First-principles data

With r2SCAN molecular dynamics, we obtain for the recoil ejection of F from the surface of hydroxylated monoclinic HfO2(001), with 7.6 bridging OH per nm², then modified (OH replaced by F: 0.9 per nm²) (1.06 nm² slab at 0 K, F launched at 9.518 eV along the outward normal from 0.60 Å below the top atom, 2 bonds to substrate Hf, single run) (remark: the fragment may still share charge with the slab where its flight was stopped) a vertical rise Δz of F at 5.58 fs of 0.54 Å, a vertical rise Δz of F at 11.61 fs of 1.07 Å, a vertical rise Δz of F at 17.13 fs of 1.52 Å, a vertical rise Δz of F at 24.39 fs of 2.05 Å, a vertical rise Δz of F at 32.31 fs of 2.59 Å and a vertical rise Δz of F at 39.35 fs of 3.03 Å.